Simulation summary

Compound & Symmetry & Case & Functional & Result \\
\hline
trigonal WVS2Te2 & P3m1 & - & PBE+D3(BJ) & length of lattice vector a 3.326 Å; c 12.75 Å \\
tetragonal ordered ZnS0.5Se0.5 & P-4m2 & antimony dopant on a selenium site, under +3% of biaxial strain in the (001) plane, 1 in 8 & DFT (PBE) & length of lattice vector a 4.073 Å; c 5.461 Å; average nearest-neighbor distance at the 4-coordinate dopant site 2.583 Å; change in cell volume per atom 1.282 % \\